DFT results

| crystal | symmetry | case | functional | remark | result |
|---|---|---|---|---|---|
| OH-terminated amorphous HfO2 (6.7 OH nm⁻²) | - | reaction O-H* + SiH4 → O-SiH3* + H2, surface cell area 1.19 nm² | optB88-vdW//r2SCAN+rVV10 | r2SCAN+rVV10 missed its lab check on barriers; one patch of a glass that a learned potential made | barrier height measured from the adsorbed state 0.88 eV; TS energy relative to separated reactants 0.44 eV |
| YRhB4 | Pbam | geometry optimized at the r²SCAN level, axis convention c < a < b | HSE06 + Boltzmann transport with a constant relaxation time | the same calculation in r2SCAN missed its lab check on Hall coefficients for a constant mean free path; the mean Hall coefficient's sign depends on the scattering that is assumed | ordinary RH at 295 K (H ∥ a, low-field limit, negative if electron-like) 3.20 ×10⁻¹⁰ m³/C; ordinary low-field Hall coefficient RH for B ∥ b at 295 K (negative for electrons) 8.29 ×10⁻¹⁰ m³/C; normal Hall coefficient at 295 K in a weak magnetic field parallel to c (negative for n-type conduction) -4.20 ×10⁻¹⁰ m³/C; orientation-averaged normal Hall coefficient at 295 K (low field, negative for n-type conduction) 2.43 ×10⁻¹⁰ m³/C |
| the reaction cyclo[CH(SiH3)CHCHCHCH]* → cyclo[CH(SiH2)CHCHCHCH]* + H* on Ni-terminated δ-Ni2Si(100) (axes b < a < c) | - | - | harmonic transition-state theory on rev-vdW-DF2 | this method missed its lab check on barriers; it probably has a faster way to split | log10 of the forward rate constant in s⁻¹ at 200 °C 13.0; log10 of the forward rate constant in s⁻¹ at 300 °C 13.1; log10 of the forward rate constant in s⁻¹ at 400 °C 13.1; log10 of the reverse rate coefficient in s⁻¹ per surface site at 300 °C, for unit coverages of the reacting species 11.2; log10 of the reaction probability per gas-surface collision at 300 °C 0.0 |
| amorphous InGaZnO_x (In/Ga/Zn molar ratio 4/2/3) | - | O atom (neighbours Ga at 1.82 Å (which has 4 O), Zn at 2.06 Å (4 O), Zn at 2.06 Å (4 O), In at 2.33 Å (5 O); 3.4 Å from the defect) at an O vacancy holding one H (charge +1; as H on metal; the missing O was bonded to 3 In; nearest metals In at 2.0 Å, In at 2.5 Å, Zn at 2.8 Å, In at 2.9 Å and In at 3.3 Å) | HSE06 ΔSCF on r2SCAN geometries | not checked against measurements; a learned potential made the glass; without the cell's charged background, about 0.2 eV higher per unit of positive charge | EB(O 1s) − ⟨EB(O 1s, defect-free film)⟩ 0.74 eV |